SevenNet-l3i5 (machine-learned potential) predicts that Ti3VCN3 (space group P4mm) has a bulk modulus B_0 of 281 GPa.
DFT (PBEsol) gives Al2AsSb (space group P-4m2) (under biaxial strain of +1% in the (001) plane) a G_VRH of 33.36 GPa, a Young's modulus E in the Hill approximation of 84.23 GPa, an elastic modulus C11 of 108.8 GPa, an elastic modulus C12 of 24.73 GPa and an elastic modulus C13 of 44.53 GPa.
DFT (PBEsol) predicts that MgZn2S2Te (space group P3m1) has a harmonic mean of the directional hole effective masses of 0.265 mₑ, a G_VRH of 24.06 GPa, a Young's modulus E in the Hill approximation of 63.58 GPa, an elastic modulus C11 of 99.25 GPa and an elastic modulus C12 of 42.86 GPa.
r2SCAN meta-GGA gives ZrNbN (space group P3m1) (lattice parameters set to ZrWN values) a ρ_ph(300 K) in the ab plane of 26.56 micro-ohm cm, a phonon-induced electrical resistivity in the c direction at 300 K of 18.66 micro-ohm cm, an EPC constant λ of 0.237 and an electron MFP at 300 K of 11.57 nm.